First-principles data

Formula  Case  Functional  Remark  Minimum bond length d(Ga–S) for Ga in 6-fold coordination [Å]  Largest Ga-S separation within the 6-atom coordination shell of Ga [Å]
single-layer Ga2S3 with an α-In2Se3-type structure  at -4% biaxial strain, uniform polarization reversal at fixed lattice, at the transition state  r2SCAN+rVV10  not checked against measurements  2.27  3.01